Calculations on Sc2Mg3Co3 in P2_1/m, #11 with r2SCAN (remark: the magnetic order is undecided) yield a magnetic moment of 0.42 μB per atom.

Calculations on Fe6WO12 in R-3, #148 with r2SCAN yield a formation energy of -1.74 eV per atom.

With r2SCAN, we obtain for the (110) surface of Ti2NbV in Fm-3m a work function of 4.12 eV.

Calculations on YFeOs in Imma, #74 with r²SCAN with spin-orbit coupling, self-consistent yield a self-consistent anisotropy constant K in r2SCAN of 6.72 MJ/m³ and a self-consistent anisotropy energy per magnetic atom in r2SCAN of 2.186 meV.

With r2SCAN, we obtain for La3O4 in R-3m a volume of 16.9 Å³ per atom.

With HSE06, we obtain for CuBeAlWN4 in I-4, #82 a calculated least direct gap of 3.06 eV.

Calculations on Ta4Si3 in Pbcm with r2SCAN yield a volume of 15.9 Å³ per atom.

With r2SCAN, we obtain for La3Hf4N4 in P-3m1 a formation energy of -1.29 eV per atom.